{"formula": "amorphous In2O3", "case": "In atom (bonded to 5 O; 2.69 Å from the defect) at interstitial H (charge +1; as a hydroxyl; nearest metals In at 2.6 Å, In at 2.7 Å, In at 2.8 Å, In at 2.9 Å and In at 3.1 Å)", "xc": "LAK on r2SCAN geometries", "remark": "such values missed their lab check, which had only other elements; a learned potential made the glass; the sign means little, as η is near 1", "¹¹⁵In NMR quadrupolar coupling parameter C_Q [MHz]": 177}
{"formula": "reaction Ru(CH3)Cp(CO)2* → RuCp(CO)2* + CH3* on Ru(0001)", "xc": "r2SCAN+rVV10//rev-vdW-DF2", "remark": "the same calculation in rev-vdW-DF2 missed its lab check; it probably has a faster way to split", "activation energy from the adsorbed reactant [eV]": 0.42, "saddle-point energy with respect to the gaseous reactant [eV]": -2.91}
{"formula": "tetragonal PbTiO₃(001) film (space group P4mm) between two short-circuited SrO-terminated SrRuO₃(001) electrodes", "case": "17 cation planes thick, ending in TiO2, cubic perovskite SrRuO3 strained to fit the film, abrupt single-domain model, with Al in place of all the outermost cations at its top interface, polarized toward the top interface, reached by spontaneous reversal from the opposite polarity, planes counted from the interface that the polarization points away from", "xc": "r2SCAN+rVV10", "remark": "not checked against measurements", "layer-averaged cation Bader charge (cation layer 1) [e]": 2.29, "layer-averaged cation Bader charge (cation layer 2) [e]": 1.43, "layer-averaged cation Bader charge (cation layer 3) [e]": 2.30, "layer-averaged cation Bader charge (cation layer 4) [e]": 1.43, "layer-averaged cation Bader charge (cation layer 5) [e]": 2.30, "layer-averaged cation Bader charge (cation layer 6) [e]": 1.43}
{"formula": "amorphous Al₂O₃ surface bearing 7.2 OH groups per nm²", "case": "reaction Mo(CO)6 → Mo(CO)5* + CO at a full inhibitor layer of 1,3-dimethylimidazol-2-ylidene (bound by IMe → IMe*; 0.9 per nm²), lateral cell area 1.11 nm², under 10 Pa of gas", "xc": "transition-state theory on r2SCAN+rVV10", "remark": "not checked against measurements; one patch of a glass that a learned potential made; the slab has a lower form; with estimated vibrations", "activation energy of the reaction from the adsorbed state, from the local Arrhenius slope at 250 °C [eV]": 1.09, "log10 of the pre-exponential factor for the reaction from the adsorbed state in s⁻¹ at 250 °C": 12.6, "base-10 logarithm of the unimolecular rate constant from the adsorbed state in s⁻¹ at 250 °C": 2.1, "log10 of the backward rate constant (s⁻¹) at 250 °C": 6.5, "base-10 logarithm of the reactive sticking coefficient, 250 °C": -7.1}
{"formula": "CH₂C on Si-terminated TaSi₂(101̄2)", "xc": "rev-vdW-DF2", "smallest bond length between C of the adsorbate and Si of the surface [Å]": 1.82, "smallest bond length between C of the adsorbate and Ta of the surface [Å]": 2.21, "intra-adsorbate C–C bond length [Å]": 1.41, "longest C-H bond length in the adsorbate [Å]": 1.10}
{"formula": "vapor-phase ligand metathesis of ScCl₃ with Al(C₂H₅)₃ giving Sc(C₂H₅)Cl₂ and Al(C₂H₅)₂Cl", "xc": "r2SCAN-D4//ωB97X-D3(BJ)", "remark": "not checked against measurements", "ΔHr(T = 298 K) [kJ mol⁻¹]": 19.1}
{"formula": "amorphous SiO₂ surface bearing 4.1 OH groups per nm²", "case": "reaction [C6H5O3P]H* + MoCl5 → [C6H5O3P]MoCl4* + HCl at a full inhibitor layer of phenylphosphonic acid (bound by PhPO3H2 + OH* → PC6H6O3* + H2O; 3.4 per nm²), cell footprint 1.45 nm²", "xc": "rev-vdW-DF2//r2SCAN+rVV10", "remark": "not checked against measurements; from a constrained structure, not a true saddle; one patch of a glass that a learned potential made; the products lie above the transition state; the slab has a lower form", "transition-state energy relative to the separated reactants [eV]": 0.08}
{"formula": "amorphous phase of In-Ga-Zn-O with 2:1:1 cation stoichiometry", "case": "In atom (bonded to 4 O and 1 H; to 5 O without the defect; 2.41 Å from the defect) at an O vacancy holding one H (charge +1; as H on metal; the missing O was bonded to 3 In and 1 Zn; nearest metals Zn at 1.9 Å, In at 2.1 Å, In at 2.5 Å, In at 2.6 Å and Zn at 3.5 Å)", "xc": "LAK on r2SCAN geometries", "remark": "such values missed their lab check, which had only other elements; a learned potential made the glass", "¹¹⁵In NMR quadrupolar coupling parameter C_Q [MHz]": 290}
{"formula": "gas-phase dissociation Ru(allyl)2(CO)2⁻ (rearranged) → Ru(allyl)(CO)2 + allyl⁻", "xc": "ωB97M-V//ωB97X-D3(BJ)", "remark": "not checked against measurements", "ΔE_diss(0 K) [eV]": 2.12}
{"formula": "AbA/CaC/AcA/CaC-stacked 4-layer MoS₂", "case": "stacking written from the bottom layer up, anion sites capitalized", "xc": "HSE06 on r2SCAN+rVV10 geometries", "remark": "not checked against measurements", "ΔV (electrostatic potential averaged over atomic sites, layer 2 − layer 1, counted from the bottom) [mV]": 56.5, "ΔV (electrostatic potential averaged over atomic sites, layer 3 − layer 2, counted from the bottom) [mV]": -0.3, "ΔV (electrostatic potential averaged over atomic sites, layer 4 − layer 3, counted from the bottom) [mV]": -6.4}
{"formula": "gas-phase dissociation HfMe → Hf + CH3", "xc": "B2GP-PLYP-D3(BJ)//ωB97X-D3(BJ)", "remark": "not checked against measurements; an atom's spin-orbit lowering may be too small", "dissociation energy at 0 K [eV]": 2.93}
{"formula": "the aqueous cleavage of the Si-H bond of SiH(SiH3)2-H (a cluster model of silicon) by HF with acetic acid", "case": "3 further explicit waters, etchant at 1 mol/L, its parts already together, associative path", "xc": "ωB97M-V/C-PCM//B3LYP-D4", "remark": "this method missed its lab check; in ωB97M-V/SMD it lies below a neighboring minimum, so is no barrier from that side", "Gibbs activation energy ΔG‡ of TS1 measured from the separate reactants (3 H transfers with formation of the Si-F bond, 25 °C) [kJ mol⁻¹]": 96.1, "G_TS2 − ΣG(isolated reactants) at 25 °C (cleavage of the Si–H bond accompanied by 2 H transfers) [kJ mol⁻¹]": 92.4}
{"formula": "isolated Rh adatom on a 1T-SnS₂ monolayer", "case": "not reacted with the substrate", "xc": "HSE06+D3(BJ)//r2SCAN+rVV10", "remark": "the same calculation in r2SCAN+rVV10 missed its lab check", "binding energy relative to the free atom (positive = bound) [eV]": 4.25}
{"formula": "cyclo[CH(SiI)CHCHCHCH] adsorbed on the Ni-terminated (100) surface of δ-Ni₂Si (lattice axes b < a < c)", "xc": "rev-vdW-DF2", "remark": "this method missed its lab check", "energy of formation from HI(g), SiH₄(g), CH₄(g) and H₂(g) [eV]": 2.40}
{"formula": "cobalt at the Σ5 [001](210) symmetrical tilt grain boundary in fcc iridium", "case": "substitutional at Ir site, 1.21 solute atoms/nm²", "xc": "PBEsol + Landauer transport", "remark": "the same calculation in r2SCAN missed its lab check on pure metals' clean boundaries; what a magnetic solute adds depends strongly on the functional; may not be converged", "solute contribution to the specific grain boundary resistance [fΩ m²]": 0.037, "RA product [fΩ m²]": 0.485, "average electron reflection coefficient [%]": 50.1, "Landauer conductance per unit area [×10¹⁵ S/m²]": 1.032}
{"formula": "cubic BAs", "sg": "F-43m", "case": "Hf on B's site", "xc": "DD-RSH-CAM", "r_min(Hf–As), charge state q = +1 [Å]": 2.40, "displacement of Hf from the lattice site in charge state +1 [Å]": 1.06, "r_min(Hf–B), charge state q = 0 [Å]": 2.38, "displacement of Hf from the lattice site in charge state 0 [Å]": 1.53, "r_min(Hf–B), charge state q = -1 [Å]": 2.19, "displacement of Hf from the lattice site in charge state -1 [Å]": 1.95}